Calculated properties

At the ωB97M-V/SMD//B3LYP-D4 level, the aqueous cleavage of the Si-O bond of SiF3-OB(OH)3⁻ (a cluster model of borosilicate glass) by HF2⁻ (3 further explicit waters, etchant at 1 mol/L, associative path) (remark: this method missed its lab check; continuum solvation is poor at so high a charge) shows a Gibbs energy of the reactant complex relative to the separated reactants (25 °C) of 28.7 kJ/mol, a Gibbs energy of the first transition state relative to the separated reactants (Si-F forms, 25 °C) of 34.0 kJ/mol, a Gibbs energy of the first intermediate relative to the separated reactants (adduct, 25 °C) of -8.7 kJ/mol, a Gibbs energy of the second transition state relative to the separated reactants (Si-O forms and H transfer, 25 °C) of 16.3 kJ/mol, a Gibbs energy of the second intermediate relative to the separated reactants (adduct, 25 °C) of -6.3 kJ/mol and a Gibbs energy of the third transition state relative to the separated reactants (H transfer, 25 °C) of -4.5 kJ/mol.
According to r2SCAN-D4/SMD//B3LYP-D4, Si–Ge bond oxidation in SiH(GeH3)(SiH3)-GeH3 (SiGe cluster model) by aqueous H2O2 (microsolvated by 3 additional H2O, c(etchant) = 1 mol/L, oxidation in multiple steps) (remark: this method missed its lab check) has a Gibbs energy of the reactant complex relative to the separated reactants (25 °C) of 29.5 kJ/mol, a Gibbs energy of the intermediate relative to the separated reactants (adduct, 25 °C) of 89.2 kJ/mol, a Gibbs energy of the second transition state relative to the separated reactants (Ge-O forms, Si-Ge breaks, O-O breaks and 2 H transfers, 25 °C) of 97.2 kJ/mol and a Gibbs energy of the product complex relative to the separated reactants (25 °C) of -374.1 kJ/mol.
At the ωB97M-V/C-PCM//B3LYP-D4 level, the Si–H oxidation reaction between SiF3-H and H2O2 in water (microsolvated by 3 additional H2O, c(etchant) = 1 mol/L, oxidation in multiple steps) (remark: this method missed its lab check) shows a Gibbs energy of the reactant complex relative to the separated reactants (25 °C) of 29.4 kJ/mol, a Gibbs energy of the intermediate relative to the separated reactants (adduct, 25 °C) of 36.8 kJ/mol, a Gibbs energy of the second transition state relative to the separated reactants (H-O forms, Si-H breaks, O-O breaks and H transfer, 25 °C) of 80.0 kJ/mol and a Gibbs energy of the product complex relative to the separated reactants (25 °C) of -421.5 kJ/mol.
According to PBE0-D3(BJ)/SMD//B3LYP-D4, H2PO4⁻-mediated Al–N bond scission in the AlN model cluster Al(OH)2(H2O)-NHAl(OH)2(H2O) in water (pathway with the entering group first bound to the metal, at 1 M etchant with 3 more explicit waters) (remark: this method missed its lab check; includes the metal's uptake of water; the metal may hold too few waters; forms with a further bridge, which can be much lower, were left out) has a Gibbs energy of the reactant complex relative to the separated reactants (25 °C) of -30.9 kJ/mol, a Gibbs energy of the first transition state relative to the separated reactants (Al-O forms, 25 °C) of 0.7 kJ/mol, a Gibbs energy of the intermediate relative to the separated reactants (with the bond whole and a new group other than water on the metal, 25 °C) of -43.6 kJ/mol, a Gibbs energy of the second transition state relative to the separated reactants (Al-N breaks, 25 °C) of -0.2 kJ/mol and a Gibbs energy of the product complex relative to the separated reactants (25 °C) of -84.0 kJ/mol.
According to LC-ωPBE-D3(BJ)/SMD//B3LYP-D4, the aqueous cleavage of the Si-O bond of SiF3-OPO(OH)2 (a cluster model of phosphosilicate glass) by water (helped by H3PO4) (with 3 extra explicit water molecules and 1 M etchant, via an associative route) (remark: this method missed its lab check) has a Gibbs energy of the reactant complex relative to the separated reactants (25 °C) of -3.3 kJ/mol, a Gibbs energy of the first transition state relative to the separated reactants (Si-O forms, 25 °C) of 0.4 kJ/mol, a Gibbs energy of the first intermediate relative to the separated reactants (adduct, 25 °C) of -22.2 kJ/mol, a Gibbs energy of the second transition state relative to the separated reactants (H transfer, 25 °C) of -11.2 kJ/mol, a Gibbs energy of the second intermediate relative to the separated reactants (adduct, 25 °C) of -35.5 kJ/mol and a Gibbs energy of the third transition state relative to the separated reactants (Si-O breaks, 25 °C) of -6.5 kJ/mol.
At the LC-ωPBE-D3(BJ)/SMD//B3LYP-D4 level, the aqueous cleavage of the Si-N bond of Si(NH2)2(OH)-N(SiH3)2 (a cluster model of silicon nitride) by HF with H3O⁺ (3 further explicit waters, etchant at 1 mol/L, its parts already together, associative path) (remark: this method missed its lab check) shows a Gibbs energy of the reactant complex relative to the separated reactants (25 °C) of -16.1 kJ/mol, a Gibbs energy of the first transition state relative to the separated reactants (Si-F forms and H transfer, 25 °C) of -9.4 kJ/mol, a Gibbs energy of the first intermediate relative to the separated reactants (adduct, 25 °C) of -44.6 kJ/mol, a Gibbs energy of the second transition state relative to the separated reactants (2 H transfers, 25 °C) of -45.8 kJ/mol, a Gibbs energy of the second intermediate relative to the separated reactants (adduct, 25 °C) of -96.5 kJ/mol and a Gibbs energy of the third transition state relative to the separated reactants (Si-O forms, 25 °C) of -74.3 kJ/mol.
At the PBE0-D3(BJ)/SMD//B3LYP-D4 level, the aqueous cleavage of the B-N bond of B(OH)2-NHBH2 (a cluster model of boron nitride) by HF (with 3 extra explicit water molecules and 1 M etchant, via an associative route) (remark: this method missed its lab check) shows a Gibbs energy of the reactant complex relative to the separated reactants (25 °C) of 20.4 kJ/mol, a Gibbs energy of the first transition state relative to the separated reactants (B-F forms and H transfer, 25 °C) of 59.0 kJ/mol, a Gibbs energy of the first intermediate relative to the separated reactants (adduct, 25 °C) of 37.8 kJ/mol, a Gibbs energy of the second transition state relative to the separated reactants (H transfer, 25 °C) of 63.9 kJ/mol, a Gibbs energy of the second intermediate relative to the separated reactants (adduct, 25 °C) of 47.3 kJ/mol and a Gibbs energy of the product complex relative to the separated reactants (25 °C) of -13.9 kJ/mol.
At the LC-ωPBE-D3(BJ)/SMD//B3LYP-D4 level, Ge–H cleavage of GeH(GeH3)F-H by HF2⁻ (germanium cluster model, aqueous) (3 additional explicit water molecules, 1 M etchant, direct pathway without adduct formation) (remark: this method missed its lab check) shows a Gibbs energy of the reactant complex relative to the separated reactants (25 °C) of 22.8 kJ/mol, a Gibbs energy of the transition state relative to the separated reactants (Ge-F forms, Ge-O forms, Ge-H breaks and 2 H transfers, 25 °C) of 128.8 kJ/mol and a Gibbs energy of the product complex relative to the separated reactants (25 °C) of 3.1 kJ/mol.